Calculations on Sc$_2$Co$_3$Al [P6$_3$/mmc, #194] (constrained to the Sc$_2$Co$_3$In lattice) with DFT-PBEsol yield an elastic constant C13 of 56.41 GPa, an elastic constant C33 of 91.72 GPa, an elastic constant C44 of 29.15 GPa, a largest spin moment on one atom of 0.827 μB and a Poisson's ratio (Hill average) of 0.327.
Calculations on BiBr3 [R-3] with rVV10 yield an elastic constant C13 of 7.92 GPa, an elastic constant C33 of 21.50 GPa, an elastic constant C44 of 6.67 GPa and a Poisson's ratio (Hill average) of 0.297.
Calculations on IrPt [I4$_1$/amd, #141] with DFT-PBEsol yield an elastic constant C13 of 254.6 GPa, an elastic constant C33 of 510.9 GPa, an elastic constant C44 of 176.4 GPa, a Poisson's ratio (Hill average) of 0.303, a longitudinal speed of sound in a polycrystal of 4.963 km/s and a transverse speed of sound in a polycrystal of 2.640 km/s.
With DFT-PBEsol, we obtain for LiNbS3 [R-3] an elastic constant C13 of 22.46 GPa, an elastic constant C33 of 59.81 GPa, an elastic constant C44 of 21.45 GPa, a Poisson's ratio (Hill average) of 0.253, a longitudinal speed of sound in a polycrystal of 4.632 km/s and a transverse speed of sound in a polycrystal of 2.664 km/s.
Calculations on LaBiCu$_2$O$_4$ [P$\bar{3}$m1, #164] with DFT-r2SCAN yield an elastic constant C13 of 87.29 GPa, an elastic constant C33 of 203.9 GPa, an elastic constant C44 of 8.75 GPa, a Poisson's ratio (Hill average) of 0.402, a longitudinal speed of sound in a polycrystal of 4.719 km/s and a transverse speed of sound in a polycrystal of 1.910 km/s.
With DFT-PBEsol, we obtain for MgNa$_2$SnS$_4$ [I$\bar{4}$, #82] an elastic constant C13 of 26.29 GPa, an elastic constant C33 of 20.22 GPa, an elastic constant C44 of 14.81 GPa, a Poisson's ratio (Hill average) of 0.363, a longitudinal speed of sound in a polycrystal of 3.662 km/s and a transverse speed of sound in a polycrystal of 1.697 km/s.
Calculations on HgMg3Se3Te [P3m1] with DFT-PBEsol yield an elastic constant C13 of 32.89 GPa, an elastic constant C33 of 59.17 GPa, an elastic constant C44 of 12.36 GPa, a Poisson's ratio (Hill average) of 0.363, a longitudinal speed of sound in a polycrystal of 3.638 km/s and a transverse speed of sound in a polycrystal of 1.685 km/s.
Calculations on SrSnTi$_2$O$_6$ [R3, #146] (constrained to the SrSnHf$_2$O$_6$ lattice) with DFT-r2SCAN yield an elastic constant C13 of 9.64 GPa, an elastic constant C33 of 6.66 GPa, an elastic constant C44 of 21.40 GPa, a Poisson's ratio (Hill average) of 0.181, a longitudinal speed of sound in a polycrystal of 3.596 km/s and a transverse speed of sound in a polycrystal of 2.244 km/s.
With DFT-PBEsol, we obtain for Nb2FeZn [P4/mmm] an elastic constant C13 of 149.0 GPa, an elastic constant C33 of 240.3 GPa, an elastic constant C44 of 98.66 GPa, a Poisson's ratio (Hill average) of 0.334, a longitudinal speed of sound in a polycrystal of 5.649 km/s and a transverse speed of sound in a polycrystal of 2.823 km/s.
With DFT-PBEsol, we obtain for Zr$_2$C [P$\bar{3}$m1, #164] an elastic constant C13 of 49.05 GPa, an elastic constant C33 of 213.0 GPa, an elastic constant C44 of 19.98 GPa and a Poisson's ratio (Hill average) of 0.306.
Calculations on Pt$_2$CoAl$_4$ [P4/mmm, #123] with DFT-HSE06 yield an elastic constant C13 of 122.3 GPa, an elastic constant C33 of 226.9 GPa, an elastic constant C44 of 84.29 GPa, a largest spin moment on one atom of 1.689 μB, a Poisson's ratio (Hill average) of 0.302 and a longitudinal speed of sound in a polycrystal of 5.347 km/s.
Calculations on Ti$_2$CoCu [I4/mmm, #139] with DFT-r2SCAN yield an elastic constant C13 of 120.2 GPa, an elastic constant C33 of 165.3 GPa, an elastic constant C44 of 87.48 GPa, a largest spin moment on one atom of 0.776 μB, a Poisson's ratio (Hill average) of 0.312 and a longitudinal speed of sound in a polycrystal of 5.668 km/s.